[vdW-DF-C09] LuAgNb4O12 (P-1): average electron effective mass = 1.80 m₀
[GGA-PBEsol] trigonal ordered CdS0.5Te0.5 (#156), biaxially strained by +4.5% in the (0001) plane: strain perpendicular to the (0001) plane = -3.757 %
[GGA-PBEsol] trigonal AlBNP (#156) (remark: without LO-TO splitting): highest phonon wavenumber at q = 0 (without LO–TO splitting) = 853 cm⁻¹
[PET-OMAD-S (machine-learned potential)] trigonal AlAsPTl (#156): wavenumber of the lowest-lying optical phonon at the Brillouin zone centre (negative if imaginary) = 42.91 cm⁻¹
[GGA-PBEsol] cubic NiO6Pb2W (#225), -2% strain applied along the [001] axis: V/N = 12 Å3/atom
[r2SCAN+D4] rhombohedral AsF6Rb (#148) (remark: without LO-TO splitting): highest phonon wavenumber at q = 0 (without LO–TO splitting) = 678 cm⁻¹
[PBEsol+D3(BJ)] AlB2As3 (P-6m2): mean density of states in a window of roughly ±0.4 eV centred on EF = 0.260 states/eV per atom
[r²SCAN] tetragonal O6Pb2TaZr (#123), biaxially strained by -0.75% in the (001) plane: strain perpendicular to the (001) plane = 0.486 %